Computed values

MACE-MPA-0 (machine-learned potential) run on MgAl2HfO6 in Pmma, 33% unlike-species pairs, Pmma ordering finished: formation energy = -3.10 eV per atom